Simulation summary

compound	case	theory	remark	energy per atom relative to the bulk metal [eV]	binding energy per atom against free atoms (positive if bound) [eV]	energy to split into adsorbed clusters of 3 and 2 atoms [eV]
5-atom Mg cluster adsorbed on H-passivated Si(100)-2×1, one H bonded to every dimer atom	lowest-energy geometry found, no chemical reaction with the support	PBEsol	the same calculation in r2SCAN+rVV10 missed its lab check; a lower flat form between the capping groups may have been missed; a larger cell may hold a lower, longer shape; rests on an intact structure that is metastable against reacting with the surface; a cluster changed between flat and heaped in this method; the flat form isn't level	0.95	0.76	0.33